DFT results

compound  space group  method  density of states within about 0.2 eV of the Fermi level [states/eV per atom]
TaNbPt2  C2/m  LDA  0.808